According to hybrid DFT (HSE06), a (10-10)-oriented YPtSn surface [No. 189] (12.9 Å film) has a work function Φ of 3.22 eV.
At the TASK level, a (100)-oriented CaRuSn surface [No. 129] (13.5 Å film) shows a work function Φ of 3.15 eV.